First-principles data

YZnAsO in P4/nmm, no. 129 by AMSET (on r2SCAN's bands) => electron mobility in the cell 35.9 cm²/(V s), hole mobility μ$_{p}$ in the solar cell 39.9 cm²/(V s)